Calculations on CuMg2InS4 [Pmn21] with r²SCAN+rVV10 yield a formation enthalpy of -1.12 eV atom⁻¹. With DFT (r2SCAN), we obtain for Hf2CuN [Cmcm] a bulk elastic modulus of 180 GPa. With DFT-PBEsol, we obtain for PbCu2TeS2 [Cmc21] a crystal density of 6.35 g cm⁻³, a ΔE vs. competing phases of 92 meV per atom and a density of states at the Fermi level of 0.72 per eV per atom. Calculations on Zn(OH)2 [P212121] with r²SCAN+rVV10 yield a net magnetic moment μ of 0.00 μB/atom. With r²SCAN, under hydrostatic pressure, we obtain for GeSi7 [P-43m] a bulk modulus B under hydrostatic conditions of 94 GPa. Calculations on Ba2Zr7O16 [R-3] with DFT (r2SCAN) yield a shear modulus G of 86 GPa and a Young's modulus E of 224 GPa. With DFT (r2SCAN), we obtain for the (1 1 0) facet of Cr2Rh5 [C2/c] a workfunction of 4.62 eV. Calculations on AlSiCN [Pmm2] with r²SCAN+rVV10 yield a formation enthalpy of -0.81 eV atom⁻¹.